| Formula | Symmetry | System | Method | Result |
|---|---|---|---|---|
| Cs2PtCl2Br2 | No. 25 | -3% biaxial strain in the (001) plane, other dimensions held | r2SCAN meta-GGA | mean nearest-neighbour distance 2.688 Å; shortest center-to-vertex distance in the Cs coordination polyhedron 3.460 Å; longest Cs–X distance (X = first-shell neighbor) 3.640 Å |
| NO2 | No. 204 | at 3 GPa | TASK | theoretical energy band gap 3.47 eV |
| MgAg2SnTe4 | No. 121 | - | SevenNet-l3i5 (machine-learned potential) | cell volume per atom 34.5 A^3/atom |
| Cu7Ge | No. 225 | +1.5% shear strain between [110] and [001] | HISS+SOC | D(E) averaged from about 0.2 eV below to about 0.2 eV above EF 0.220 states/eV per atom; E_strained − E_unstrained 0.719 meV atom⁻¹; shear stress τ 1.263 GPa |